DFT results

Formula; Space group; System; Method; Remark; Result; expt.
MoIr; P-6m2, No. 187; (11-20) surface plane, 8.3 Å film; GGA-PBEsol; -; "mean distance to the nearest neighbour 2.602 Å; distance between the film's outermost nuclei 6.645 Å; shortest distance between two atoms 2.552 Å"; -
TiIrSi2; P21/m, No. 11; -; PET-MAD-S 1.6 (machine-learned potential); -; "shear modulus (Hill average) 70.67 GPa; Young's modulus (Hill average) 186.3 GPa; Poisson's ratio (Hill average) 0.318; longitudinal speed of sound in a polycrystal 5.516 km/s; transverse speed of sound in a polycrystal 2.850 km/s; elastic Debye temperature 392.9 K"; -
calcium titanium trioxide (CaTiO3); Imma, No. 74; -; GGA-PBE; -; "lattice constant a 5.474 Å; lattice constant b 7.671 Å; lattice constant c 5.472 Å; density 3.929 g/cm³; mean distance to the nearest neighbour 2.043 Å; mean distance from Ti to its 6 nearest neighbours 1.969 Å"; CaTiO3 (Pnma): density = 4.02 g/cm³ (298 K)
In4AlP3As2; R3m, No. 160; (11-20) surface plane, 4.2 Å film; HSE; -; computed band gap 2.47 eV; -
Ni2GeSi; P21, No. 4; -; DFT-LDA; -; volume 11.6 Å³ per atom; -
PbCdHgSn2S5; I4mm; -; GGA-PBEsol; -; energy of formation -0.44 eV per atom; -
NaCl-type magnesium selenide; -; (001) surface plane, 16.3 Å film; DFT-LDA; doubtful: it includes the strain energy of another functional's geometry; surface energy 0.50 J/m²; -
Sc2SeTe2; -; neutral vacant Te site (6-fold site) in a sheet, 35-atom cell; HSE03; doubtful; electron affinity 4.44 eV; -
LaYTa2O8; P2, No. 3; W atom occupying a Ta lattice site (site 1 of 2), 1 in 4; GGA-PBE; doubtful: it includes the strain energy of another functional's geometry; substitution energy 3.67 eV; -
BNbO4; I41/amd, No. 141; (110) surface plane, 6.7 Å film; HSE06@PBE; -; computed band gap 4.72 eV; -
HfTiSi4; P2/c, No. 13; -; PET-OMat-S (machine-learned potential); -; energy of formation -0.50 eV per atom; -
MgZnTeSe; R3m, No. 160; -; r2SCAN+SOC; doubtful: it includes the strain energy of another functional's geometry; energy of mixing from MgZnSe2 and MgZnTe2 in the R3m structure 80.81 meV/atom; -
HfWN2; P-6m2, No. 187; neutral W on the Hf site, 36-atom cell, from the pure elements; r²SCAN; -; defect formation energy 3.07 eV; -
delta-tungsten mononitride; -; (11-20) surface plane, 5.7 Å film; GGA-PBE; doubtful; density of states within about 0.2 eV of the Fermi level 0.354 states/eV per atom; -
Sc4Se3Te3; P2/m, No. 10; two-dimensional crystal, 1 layer; PBE+D3(BJ); -; cleavage energy 0.41 J/m²; -
IrCo; R-3m, No. 166; (11-20) surface plane, 8.0 Å film; WC; not the ground state; net moment 0.91 μB per atom; -